DFT results

r2SCAN+SOC run on Pd8Al2Sb [No. 12] (remark: doubtful: it includes the strain energy of another functional's geometry) finished: ΔHf = -0.6 eV atom⁻¹
HSE06 run on Cd3Se2Te [No. 44], (010) surface, 6.6 Å slab finished: ionization potential (IP) = 5.8 eV
PBEsol run on BaZnAl3, slab model of the (100) surface, ~13 Å thick, outermost Zn replaced by Cd (remark: doubtful) finished: density of states N(E) averaged over approximately EF ± 0.2 eV = 0.438 states/eV per atom
r2SCAN+SOC run on AuGaSe2 [P42/m], (101) surface, 13.2 Å film (remark: doubtful: it includes the strain energy of another functional's geometry) finished: γ_surf = 0.3 J/m^2
PET-OMat-S (machine-learned potential) run on Ru2Co3Ni2 [R3m] finished: ΔHf = 0.1 eV atom⁻¹
r2SCAN run on InGaZnO4 [R3m], Br substituting for O (next to 3 Ga), 1 in 28 finished: lattice parameter a = 3.388 Å, lattice constant c = 25.63 Å, average distance from the dopant site to its 3 nearest neighbors = 2.393 Å, lattice volume change on a per-atom basis = 4.228 %
SOGGA run on AuCu3Sn2Bi2 [No. 156], neutral Au-on-Cu antisite defect (next to 1 Au, 1 Cu and 6 Sn), cell size N_atoms = 32 finished: density of states N(E) averaged over approximately EF ± 0.4 eV = 0.408 states/eV per atom
LDA run on Au4In4Te7Se [Cm] (remark: doubtful: it includes the strain energy of another functional's geometry) finished: energy of mixing ΔE_mix (reference states: AuInTe2 and AuInSe2, both in space group I-42m) = 3.333 meV/atom
HSE06 run on Hf5TiC2N4 [P-3m1], neutral Ti-on-Hf antisite (site 2 of 3), 36-atom cell finished: density of states N(E) averaged over approximately EF ± 0.4 eV = 0.226 states/eV per atom
SOGGA11 run on Ba2Al [No. 139], Hg substituting for Al, 1 of 9 replaced (remark: doubtful: it relaxed to a cell whose proportions differ from the given one's by over 8%) finished: density of states N(E) averaged over approximately EF ± 0.4 eV = 0.995 states/eV per atom
r2SCAN+rVV10 run on IrCo [No. 160] (remark: not the ground state) finished: density of states N(E) averaged over approximately EF ± 0.4 eV = 1.048 states/eV per atom, near-EF spin polarization = -37.48 %, largest single-site spin moment (m_max) = 2.110 μ_B
HSEsol run on Ga2S3 [No. 8], (010) surface, 7.3 Å slab (remark: doubtful: the cells may differ in a second way, such as a distortion that only some of them made, so their differences needn't come from the stated change) finished: electron affinity = 3.6 eV
r2SCAN run on TiCu2Al4 [R3m], (11-20) surface, 5.6 Å film finished: mean NN distance = 2.564 Å, vertical distance between the film's topmost and bottommost nuclei = 4.237 Å, minimum atomic pair distance r_min = 2.404 Å
HSE06 run on Ba3La4O9 [No. 146] finished: calculated E_gap = 4.4 eV
r2SCAN run on MoMnIr2 [No. 123], neutral Mo-on-Mn antisite defect, cell size N_atoms = 32 (remark: doubtful) finished: density of states N(E) averaged over approximately EF ± 0.4 eV = 0.639 states/eV per atom, near-EF spin polarization = -9.30 %, total spin moment per cell = 10.79 μ_B, largest single-site spin moment (m_max) = 2.807 μ_B
MACE-MPA-0 (machine-learned potential) run on CoCuInBi [Pmc21], (110) surface, 9.7 Å film finished: γ_surf = 0.6 J/m^2